Computed values

When Ag2CrBr6 (space group No. 148) is calculated with r2SCAN+rVV10, the lattice parameter along the a axis is 6.732 Å, the c-axis length is 18.07 Å, the calculated density is 5.248 g/cc, the avg. NN distance rNN is 2.575 Å and the average interlayer spacing is 6.024 Å.
We ran DFT (r2SCAN) on Re substituting for Ga in wurtzite GaN (space group P63mc) (1 in 18) and found that its lattice parameter along the a axis is 3.201 Å, its c-axis length is 5.190 Å, its mean dopant-site bond length (CN = 4) is 2.025 Å and its per-atom volume change ΔV/V0 is 1.238 %.
When In substituting for Sn in Ag2SnSe3 (space group Cm) (1 in 6) is calculated with DFT (r2SCAN), the lattice parameter along the a axis is 7.421 Å, the unit-cell parameter b is 12.77 Å, the c-axis length is 7.040 Å, the mean dopant-site bond length (CN = 4) is 2.609 Å and the per-atom volume change ΔV/V0 is -0.482 %.
We ran DFT-PBEsol on Hg substituting for Al (site 3 of 6) in MnCu3Al6 (space group P3m1) (1 in 24) and found that its lattice parameter along the a axis is 4.088 Å, its c-axis length is 10.09 Å, its mean dopant-site bond length (CN = 11) is 2.779 Å and its per-atom volume change ΔV/V0 is 0.919 %.
We ran r2SCAN+rVV10 on a Br atom occupying a S lattice site (site 6 of 8) in HfSn2PtS8 (space group No. 156) (1 in 24) and found that its lattice parameter along the a axis is 3.634 Å, its c-axis length is 23.34 Å, its mean dopant-site bond length (CN = 3) is 2.851 Å and its per-atom volume change ΔV/V0 is 1.194 %.
We ran DFT (r2SCAN) on Mg3Rh3In (space group No. 166) and found that its lattice parameter along the a axis is 8.806 Å and its c-axis length is 5.361 Å.
We ran DFT-PBEsol on a Fe atom occupying a Rh lattice site in ZrRhPdNi (space group No. 47) (1 in 8) and found that its lattice parameter along the a axis is 3.829 Å, its unit-cell parameter b is 3.817 Å, its c-axis length is 3.939 Å, its mean dopant-site bond length (CN = 12) is 2.713 Å and its per-atom volume change ΔV/V0 is -0.235 %.
We ran DFT (r2SCAN) on a W atom occupying a Mo lattice site in ScHfMo4 (space group No. 216) (1 in 16) and found that its lattice parameter along the a axis is 7.559 Å, its mean dopant-site bond length (CN = 6) is 2.678 Å and its per-atom volume change ΔV/V0 is 0.102 %.